DFT results

formula  space group  expt.  method  remark  result
ZnCo3O7  R-3  -  r2SCAN+U  -  phonon cutoff frequency 724 cm-1; maximum ωLO(Γ) 712 cm-1; average phonon frequency 433 cm-1; first-moment Debye temperature 831 K; largest frequency gap in the phonon band structure 14 cm-1; vibrational energy at 0 K 80.6 meV atom⁻¹
zircon DyVO4  -  -  DFT (r2SCAN)  -  phonon cutoff frequency 974 cm-1; maximum ωLO(Γ) 970 cm-1; average phonon frequency 386 cm-1; first-moment Debye temperature 740 K; largest frequency gap in the phonon band structure 266 cm-1; vibrational energy at 0 K 71.7 meV atom⁻¹
YNiO3  Pnma  -  r2SCAN+U  has imaginary modes; may be too low, without LO-TO splitting  phonon cutoff frequency 597 cm-1
Rb6Si2O7  P21/c  -  DFT (r2SCAN)  -  phonon cutoff frequency 969 cm-1; maximum ωLO(Γ) 969 cm-1; average phonon frequency 305 cm-1; first-moment Debye temperature 585 K; largest frequency gap in the phonon band structure 188 cm-1; vibrational energy at 0 K 56.8 meV atom⁻¹
TiFeAl2  F-43m  -  DFT (r2SCAN)  may be too low, without LO-TO splitting  phonon cutoff frequency 420 cm-1
LaAsS  Pnma  -  DFT (r2SCAN)  may be too low, without LO-TO splitting  phonon cutoff frequency 279 cm-1
TlPO4  Cmcm  -  DFT (r2SCAN)  -  phonon cutoff frequency 1139 cm-1; maximum ωLO(Γ) 1139 cm-1; average phonon frequency 445 cm-1; first-moment Debye temperature 854 K; largest frequency gap in the phonon band structure 241 cm-1; vibrational energy at 0 K 82.8 meV atom⁻¹
ordered CdTe0.75Se0.25  Pmm2  -  r2SCAN+rVV10  -  phonon cutoff frequency 188 cm-1; maximum ωLO(Γ) 188 cm-1; average phonon frequency 106 cm-1; first-moment Debye temperature 204 K; largest frequency gap in the phonon band structure 0 cm-1; vibrational energy at 0 K 19.7 meV atom⁻¹
CrTaF6  Fm-3m  -  r2SCAN+U  has imaginary modes; may be too low, without LO-TO splitting  phonon cutoff frequency 576 cm-1
MgTe  R3m  MgTe (phase not stated): zone-centre LO phonon 292 cm⁻¹ (300 K, Raman spectroscopy)  r2SCAN+rVV10  -  phonon cutoff frequency 292 cm-1; maximum ωLO(Γ) 292 cm-1; average phonon frequency 160 cm-1; first-moment Debye temperature 307 K; largest frequency gap in the phonon band structure 107 cm-1; vibrational energy at 0 K 29.8 meV atom⁻¹
AgFeF5  C2/c  -  r2SCAN+U  -  phonon cutoff frequency 622 cm-1; maximum ωLO(Γ) 622 cm-1; average phonon frequency 258 cm-1; first-moment Debye temperature 495 K; largest frequency gap in the phonon band structure 0 cm-1; vibrational energy at 0 K 47.9 meV atom⁻¹
GaRhF6  R-3  -  DFT (r2SCAN)  -  phonon cutoff frequency 653 cm-1; maximum ωLO(Γ) 650 cm-1; average phonon frequency 325 cm-1; first-moment Debye temperature 623 K; largest frequency gap in the phonon band structure 68 cm-1; vibrational energy at 0 K 60.4 meV atom⁻¹
NaCu2O2  Pnma  -  DFT (r2SCAN)  -  phonon cutoff frequency 632 cm-1; average phonon frequency 292 cm-1; first-moment Debye temperature 561 K; largest frequency gap in the phonon band structure 14 cm-1; vibrational energy at 0 K 54.4 meV atom⁻¹; specific heat capacity at constant volume cV (T = 298 K) 0.565 J/(g K)
2H-MoS2  P63/mmc  Debye temperature 290 K (calorimetric, fit at T near theta/2)  r2SCAN+rVV10  -  phonon cutoff frequency 474 cm-1; average phonon frequency 296 cm-1; first-moment Debye temperature 568 K; largest frequency gap in the phonon band structure 43 cm-1; vibrational energy at 0 K 55.1 meV atom⁻¹; specific heat capacity at constant volume cV (T = 298 K) 0.390 J/(g K)
Ba2BiInSe5  Cmc21  -  r2SCAN+rVV10  -  phonon cutoff frequency 238 cm-1; maximum ωLO(Γ) 238 cm-1; average phonon frequency 110 cm-1; first-moment Debye temperature 211 K; largest frequency gap in the phonon band structure 12 cm-1; vibrational energy at 0 K 20.4 meV atom⁻¹
LaScGe2O7  C2  -  DFT (r2SCAN)  -  phonon cutoff frequency 868 cm-1; maximum ωLO(Γ) 862 cm-1; average phonon frequency 376 cm-1; first-moment Debye temperature 721 K; largest frequency gap in the phonon band structure 120 cm-1; vibrational energy at 0 K 69.9 meV atom⁻¹
NaGeNbO5  P21/c  -  DFT (r2SCAN)  -  phonon cutoff frequency 948 cm-1; average phonon frequency 374 cm-1; first-moment Debye temperature 717 K; largest frequency gap in the phonon band structure 122 cm-1; vibrational energy at 0 K 69.5 meV atom⁻¹; specific heat capacity at constant volume cV (T = 298 K) 0.557 J/(g K)
Na2Al2Si3O10·2H2O  Fdd2  -  DFT (r2SCAN)  -  phonon cutoff frequency 3705 cm-1; average phonon frequency 685 cm-1; first-moment Debye temperature 1314 K; largest frequency gap in the phonon band structure 1832 cm-1; vibrational energy at 0 K 127.4 meV atom⁻¹; specific heat capacity at constant volume cV (T = 298 K) 0.914 J/(g K)
Pb(SCN)2  C2/c  -  r2SCAN+rVV10  -  phonon cutoff frequency 2109 cm-1; maximum ωLO(Γ) 2109 cm-1; average phonon frequency 441 cm-1; first-moment Debye temperature 845 K; largest frequency gap in the phonon band structure 1247 cm-1; vibrational energy at 0 K 82.0 meV atom⁻¹
La2SnO5  Pnma  -  DFT (r2SCAN)  -  phonon cutoff frequency 704 cm-1; average phonon frequency 293 cm-1; first-moment Debye temperature 562 K; largest frequency gap in the phonon band structure 0 cm-1; vibrational energy at 0 K 54.5 meV atom⁻¹; specific heat capacity at constant volume cV (T = 298 K) 0.345 J/(g K)
InRuO4  P21/c  -  DFT (r2SCAN)  -  phonon cutoff frequency 750 cm-1; average phonon frequency 365 cm-1; first-moment Debye temperature 700 K; largest frequency gap in the phonon band structure 26 cm-1; vibrational energy at 0 K 67.9 meV atom⁻¹; specific heat capacity at constant volume cV (T = 298 K) 0.405 J/(g K)
Sm3Cu3Sb4  I-43d  -  DFT (r2SCAN)  -  phonon cutoff frequency 193 cm-1; average phonon frequency 123 cm-1; first-moment Debye temperature 236 K; largest frequency gap in the phonon band structure 0 cm-1; vibrational energy at 0 K 22.9 meV atom⁻¹; specific heat capacity at constant volume cV (T = 298 K) 0.214 J/(g K)
NaZnAs  P4/nmm  -  DFT (r2SCAN)  -  phonon cutoff frequency 241 cm-1; maximum ωLO(Γ) 237 cm-1; average phonon frequency 140 cm-1; first-moment Debye temperature 268 K; largest frequency gap in the phonon band structure 0 cm-1; vibrational energy at 0 K 26.0 meV atom⁻¹
NaSrFeF6  P212121  -  r2SCAN+U  -  phonon cutoff frequency 569 cm-1; maximum ωLO(Γ) 569 cm-1; average phonon frequency 251 cm-1; first-moment Debye temperature 482 K; largest frequency gap in the phonon band structure 44 cm-1; vibrational energy at 0 K 46.8 meV atom⁻¹